First-principles data

- NbReSe4 in Pm, no. 6: rVV10 volume 21.6 A^3/atom
- InGa2Al3P6 in P3m1, no. 156, neutral Ga on the P site (next to 4 Ga), 48-atom simulation cell: DFT (LDA) (remark: doubtful) net spin magnetisation per cell 0.016 μ_B
- Hf2TiSnS8 in P2/m, no. 10: r2SCAN+D3(BJ) average electron effective mass 0.53 m_e
- MnAu14Ge in Amm2, no. 38: DFT-r2SCAN unit-cell parameter a 9.387 Å, b-axis lattice constant 5.862 Å, cell parameter along the c axis 10.16 Å
- FeCl4 in Cmmm, no. 65: rVV10 calculated largest Eg near the Fermi energy 0.480 eV, calculated occupied-unoccupied gap 0.480 eV
- Cr2ZrS4, (001)-oriented film, approximately 11 Å thick, indexed in the unit cell of the ordered structure: PBEsol+SOC calculated band gap Eg 0.00 eV
- B2 CoSi: DFT-PBEsol average DOS within approximately ±0.4 eV of the Fermi level 0.687 states/eV per atom, spin polarization near EF -36.00 %, largest on-site spin moment 0.494 μ_B
- Sc2S3 in Fddd, (001) surface, 16.4 Å film: DFT (LDA) valence band maximum below the vacuum level 5.66 eV
- Sc2Pt4ZnSi3 in P-4m2, neutral Si-on-Pt antisite (site 2 of 3), 30-atom cell: DFT-PBEsol average DOS within approximately ±0.4 eV of the Fermi level 0.516 states/eV per atom
- rocksalt SnTe, substitutional Ta on the Sn site, site fraction 1/16: DFT-HSE06 (remark: doubtful: the moment doesn't fit the electron count, so bands are partly filled on this k-mesh) calculated occupied-unoccupied gap 0.000 eV, net spin magnetisation per cell 2.753 μ_B, largest on-site spin moment 1.936 μ_B
- Th3P4-type La3Te4, substitutional Cl on the Te site, site fraction 1/16: DFT-PBEsol substitution energy -0.41 eV
- W2Mo2Si6GeC9 in R3m, no. 160, middle pair: r2SCAN+SOC average DOS within approximately ±0.4 eV of the Fermi level 0.319 states/eV per atom
- Hf4S5Se3 in P3m1, no. 156, neutral Se vacancy (site 1 of 3), 36-atom simulation cell: r2SCAN+D3(BJ) (remark: doubtful: the moment doesn't fit the electron count, so bands are partly filled on this k-mesh) net spin magnetisation per cell 1.865 μ_B, largest on-site spin moment 0.269 μ_B
- CdSn4Te5 in I4/mmm, no. 139, (100) surface, 8.8 Å slab: DFT-r2SCAN mean nearest-neighbour distance 2.940 Å, separation of the film's two opposite outermost atomic planes 8.434 Å, minimum atomic pair distance r_min 2.812 Å
- Sn2HgBi2 in P-1, no. 2: r2SCAN-L average DOS within approximately ±0.2 eV of the Fermi level 0.472 states/eV per atom
- Ag2GeS2Se in Cmc21, no. 36: DFT-HSE06 volume 23.9 A^3/atom
- Hf3VAl2C2 in P3m1, (11-20) surface, 7.9 Å film: PET-OMat-S (machine-learned potential) surface formation energy 2.09 J m⁻²
- Hf3TaAl2C2 in P3m1, Sc substituting for Hf (site 2 of 3), 1 in 12: DFT-PBEsol substitution energy 0.52 eV
- MnFeAs in F-43m, no. 216, substitutional Mo on the Mn site, site fraction 1/8: vdW-DF2 (remark: doubtful) average DOS within approximately ±0.4 eV of the Fermi level 0.660 states/eV per atom, spin polarization near EF 84.78 %, net spin magnetisation per cell 15 μ_B, largest on-site spin moment 2.770 μ_B
- ilmenite-type NiTiO3, substitutional Mn on the Ti site, x_Mn = 7.14%: DFT-HSE06 (remark: not the ground state) calculated largest Eg near the Fermi energy 3.633 eV, calculated occupied-unoccupied gap 3.633 eV, net spin magnetisation per cell 31 μ_B, largest on-site spin moment 2.789 μ_B
- Hf6Fe5Ni in Immm, no. 71, (001) surface, 13.2 Å slab: DFT-HSE06 average DOS within approximately ±0.2 eV of the Fermi level 0.514 states/eV per atom
- NiAgCu2 in R-3m, no. 166: DFT-PBEsol c13 105.3 GPa, c33 268.5 GPa, c44 47.20 GPa, ν (Hill average) 0.343, longitudinal wave speed cL in a polycrystal 4.954 km/s, transverse elastic wave velocity in the polycrystal 2.420 km/s
- NbTeBr3 in P2/c, no. 13, neutral Nb on the Te site, 40-atom supercell, elemental reference states: rVV10 E_f 0.99 eV
- Ni2PtF8, (001)-oriented film, thickness: approx. 8 Å, indexing: ordered cell, substitution: H for outermost F: HISS largest on-site spin moment 1.821 μ_B